Crystal & System & Functional & Remark & Log10 of the forward rate constant in s⁻¹ (200 °C) & Log10 of the forward rate constant in s⁻¹ (300 °C) & Log10 of the forward rate constant in s⁻¹ (400 °C) \\
\hline
dissociation of adsorbed N$_2$H$_4$ into adsorbed NH$_2$NH and H on CH$_2$CHCH$_2$-precovered Rh(211) (2.8 CH$_2$CHCH$_2$ per nm²) & 1.07 nm² surface supercell & harmonic transition-state theory on rev-vdW-DF2 & this method missed its lab check on clean surfaces' barriers & 7.4 & 8.4 & 9.1 \\